r²SCAN predicts that FeO<sub>6</sub>Rb<sub>2</sub>Ru in R3m has a density of states within about 0.4 eV of the Fermi level of 0.202 states/eV per atom, a spin polarisation near the Fermi level of 6.92 %, a highest zone-centre vibration of the computed cell of 700.5 cm⁻¹ and a largest spin moment on one atom of 1.644 μB.

DFT-LDA gives Be3Hg2ZnS6 in P3m1 (remark: doubtful: the gap is so narrow that the bands may be inverted) a mean electron mass of 0.17 electron masses.